Calculated properties

HSE06+D3 gives monoclinic C4O2Se4 (P21/c, monoclinic) ((010) in-plane biaxial strain of -0.75%) a calculated band gap of 3.5 eV.